{"compound": "Mo₂HfSi₆", "space_group": "C222, no. 21", "method": "hybrid DFT (HSE06)", "remark": "doubtful: the average over energy may be far from the value at the Fermi level itself, and can even change the other way", "near-Fermi-level density of states (DOS, window half-width ≈ 0.2 eV) [states/eV per atom]": 0.134}
{"compound": "AlRu₃W₂", "space_group": "P4/mmm, no. 123", "method": "DFT-PBEsol", "near-Fermi-level density of states (DOS, window half-width ≈ 0.2 eV) [states/eV per atom]": 0.813, "free-carrier plasma energy averaged over all directions [eV]": 6.434, "intraband plasma energy for polarisation parallel to the basal plane [eV]": 7.166, "free-carrier plasma energy in the c direction [eV]": 4.635, "product of resistivity and electron mean free path, averaged over directions [10⁻¹⁶ Ω m²]": 6.797, "ab-plane ρ × λ [10⁻¹⁶ Ω m²]": 5.517}
{"compound": "Ru₂MoNb₃", "space_group": "Cmmm, no. 65", "system": "under biaxial strain of +1.5% in the (001) plane", "method": "SOGGA", "near-Fermi-level density of states (DOS, window half-width ≈ 0.2 eV) [states/eV per atom]": 0.737, "strain energy E_s [meV per atom]": 7.915, "avg. in-plane stress (+ = tension) [GPa]": 5.858}
{"compound": "NiRuCoAl", "space_group": "Pmmm, no. 47", "method": "DFT-PBEsol", "near-Fermi-level density of states (DOS, window half-width ≈ 0.2 eV) [states/eV per atom]": 1.065, "⟨v_F⟩ [10⁵ m/s]": 2.214, "spin polarization around the Fermi energy [%]": -52.40, "G_VRH [GPa]": 89.71, "E_VRH [GPa]": 236.4, "highest spin magnetic moment among all atomic sites [Bohr magnetons]": 1.728}
{"compound": "ZnNiAgSr", "space_group": "R3m, no. 160", "method": "BEEF-vdW", "near-Fermi-level density of states (DOS, window half-width ≈ 0.2 eV) [states/eV per atom]": 0.513, "⟨v_F⟩ [10⁵ m/s]": 4.898}
{"compound": "Nb4InC2Te", "space_group": "P-6m2", "method": "rSCAN", "near-Fermi-level density of states (DOS, window half-width ≈ 0.2 eV) [states/eV per atom]": 0.488}
{"compound": "Ti₃Sb", "space_group": "Pm3̄m, no. 221", "method": "DFT-PBEsol", "near-Fermi-level density of states (DOS, window half-width ≈ 0.2 eV) [states/eV per atom]": 1.467, "⟨v_F⟩ [10⁵ m/s]": 2.249, "free-carrier plasma energy averaged over all directions [eV]": 3.895, "product of resistivity and electron mean free path, averaged over directions [10⁻¹⁶ Ω m²]": 9.489}
{"compound": "A15 Cr₃Si", "method": "DFT (LDA)", "near-Fermi-level density of states (DOS, window half-width ≈ 0.2 eV) [states/eV per atom]": 0.695}
{"compound": "AlRu₃Ti₂", "space_group": "P4/mmm, no. 123", "system": "ε_biax = +3.6% in the (001) plane, all other strains zero", "method": "MS-B86bl", "remark": "doubtful", "near-Fermi-level density of states (DOS, window half-width ≈ 0.2 eV) [states/eV per atom]": 0.491}
{"compound": "AlWNb", "space_group": "I4mm, no. 107", "system": "in the VWAl lattice", "method": "DFT (r2SCAN)", "near-Fermi-level density of states (DOS, window half-width ≈ 0.2 eV) [states/eV per atom]": 0.468, "⟨v_F⟩ [10⁵ m/s]": 4.292, "free-carrier plasma energy averaged over all directions [eV]": 4.163, "intraband plasma energy for polarisation parallel to the basal plane [eV]": 3.994, "free-carrier plasma energy in the c direction [eV]": 4.481, "product of resistivity and electron mean free path, averaged over directions [10⁻¹⁶ Ω m²]": 14.59}
{"compound": "PdSr₃Ba₂", "space_group": "Immm, no. 71", "method": "hybrid DFT (HSE06)", "near-Fermi-level density of states (DOS, window half-width ≈ 0.2 eV) [states/eV per atom]": 0.782, "G_VRH [GPa]": 8.41, "E_VRH [GPa]": 20.67, "ν (Hill average)": 0.229, "longitudinal sound speed in the polycrystalline material [km/s]": 2.640, "S-wave velocity of the polycrystalline material [km/s]": 1.566}
{"compound": "Ni₂RhSc", "space_group": "P4/mmm, no. 123", "method": "DFT (r2SCAN)", "near-Fermi-level density of states (DOS, window half-width ≈ 0.2 eV) [states/eV per atom]": 0.690, "⟨v_F⟩ [10⁵ m/s]": 3.610, "spin polarization around the Fermi energy [%]": -35.71, "highest spin magnetic moment among all atomic sites [Bohr magnetons]": 0.549}
{"compound": "Pt2Mo-type Ni₂V", "space_group": "Immm, no. 71", "method": "DFT (LDA)", "near-Fermi-level density of states (DOS, window half-width ≈ 0.2 eV) [states/eV per atom]": 0.859, "⟨v_F⟩ [10⁵ m/s]": 3.508}
{"compound": "ZnPdRhAl", "space_group": "F4̄3m, no. 216", "method": "WC", "near-Fermi-level density of states (DOS, window half-width ≈ 0.2 eV) [states/eV per atom]": 0.434, "⟨v_F⟩ [10⁵ m/s]": 5.447}
{"compound": "Sn₂InNi₃", "space_group": "P6/mmm, no. 191", "system": "under biaxial strain of -1.5% in the (0001) plane", "method": "WC", "near-Fermi-level density of states (DOS, window half-width ≈ 0.2 eV) [states/eV per atom]": 0.386}
{"compound": "In4Sn", "space_group": "C2/m", "method": "DFT-PBEsol", "near-Fermi-level density of states (DOS, window half-width ≈ 0.2 eV) [states/eV per atom]": 0.436}
{"compound": "YTiC", "space_group": "P4/nmm", "method": "rSCAN", "near-Fermi-level density of states (DOS, window half-width ≈ 0.2 eV) [states/eV per atom]": 0.735}
{"compound": "Y₂C", "space_group": "P6₃/mmc, no. 194", "method": "hybrid DFT (HSE06)", "near-Fermi-level density of states (DOS, window half-width ≈ 0.2 eV) [states/eV per atom]": 0.525}
{"compound": "Ta2Nb7", "space_group": "C2/m", "system": "+2% biaxial strain in the (100) plane, other dimensions held", "method": "HSE12s", "near-Fermi-level density of states (DOS, window half-width ≈ 0.2 eV) [states/eV per atom]": 1.259, "strain energy E_s [meV per atom]": 17.40, "avg. in-plane stress (+ = tension) [GPa]": 7.348}
{"compound": "Co₄Ir₃Ni", "space_group": "C222, no. 21", "method": "optPBE-vdW", "near-Fermi-level density of states (DOS, window half-width ≈ 0.2 eV) [states/eV per atom]": 1.444, "spin polarization around the Fermi energy [%]": -11.08, "highest spin magnetic moment among all atomic sites [Bohr magnetons]": 1.373}
{"compound": "AlRhMo", "space_group": "Imm2, no. 44", "system": "in the MoRhCu lattice", "method": "r2SCAN-L", "near-Fermi-level density of states (DOS, window half-width ≈ 0.2 eV) [states/eV per atom]": 0.642, "⟨v_F⟩ [10⁵ m/s]": 3.945}
{"compound": "CaHfAu2", "space_group": "P4/mmm", "method": "DFT (LDA)", "near-Fermi-level density of states (DOS, window half-width ≈ 0.2 eV) [states/eV per atom]": 0.815, "⟨v_F⟩ [10⁵ m/s]": 3.693}
{"compound": "SnIn₂AgAu₂", "space_group": "P4̄m2, no. 115", "system": "ε_biax = -2.25% in the (001) plane, all other strains zero", "method": "DFT-PBEsol", "near-Fermi-level density of states (DOS, window half-width ≈ 0.2 eV) [states/eV per atom]": 0.339, "avg. in-plane stress (+ = tension) [GPa]": -4.268}
{"compound": "AlNbTiC", "space_group": "P6₃mc, no. 186", "method": "hybrid DFT (HSE06)", "near-Fermi-level density of states (DOS, window half-width ≈ 0.2 eV) [states/eV per atom]": 0.270}
{"compound": "In4AlAs3Sb2", "space_group": "R3m", "system": "+0.75% biaxial strain in the (0001) plane", "method": "TM", "near-Fermi-level density of states (DOS, window half-width ≈ 0.2 eV) [states/eV per atom]": 0.037}
{"compound": "Sn₂GePb₅", "space_group": "Pm, no. 6", "method": "DFT-PBEsol", "near-Fermi-level density of states (DOS, window half-width ≈ 0.2 eV) [states/eV per atom]": 0.215}
{"compound": "AuNi₄Zr", "space_group": "F4̄3m, no. 216", "method": "HISS", "near-Fermi-level density of states (DOS, window half-width ≈ 0.2 eV) [states/eV per atom]": 0.382}
{"compound": "SrO₄", "space_group": "C2/c, no. 15", "method": "OFR2", "near-Fermi-level density of states (DOS, window half-width ≈ 0.2 eV) [states/eV per atom]": 1.037}
{"compound": "MoReTaP₃", "space_group": "Cm, no. 8", "method": "DFT (r2SCAN)", "near-Fermi-level density of states (DOS, window half-width ≈ 0.2 eV) [states/eV per atom]": 0.392, "free-carrier plasma energy averaged over all directions [eV]": 4.363, "product of resistivity and electron mean free path, averaged over directions [10⁻¹⁶ Ω m²]": 13.94}
{"compound": "MoW₂Ta₃", "space_group": "P4/mmm, no. 123", "method": "hybrid DFT (HSE06)", "near-Fermi-level density of states (DOS, window half-width ≈ 0.2 eV) [states/eV per atom]": 0.608}
{"compound": "Zn₂RuLa₃", "space_group": "P4/mmm, no. 123", "system": "under biaxial strain of -1.6% in the (001) plane", "method": "DFT (r2SCAN)", "near-Fermi-level density of states (DOS, window half-width ≈ 0.2 eV) [states/eV per atom]": 0.941, "strain energy E_s [meV per atom]": 2.812, "avg. in-plane stress (+ = tension) [GPa]": -1.145}
{"compound": "D019 GaFe₃", "method": "hybrid DFT (HSE06)", "near-Fermi-level density of states (DOS, window half-width ≈ 0.2 eV) [states/eV per atom]": 0.392, "spin polarization around the Fermi energy [%]": -29.25, "highest spin magnetic moment among all atomic sites [Bohr magnetons]": 3.088, "experiment": "GaFe3 (Fm-3m): ordered moment = 1.5 μB (for Fe, 298 K, site A)"}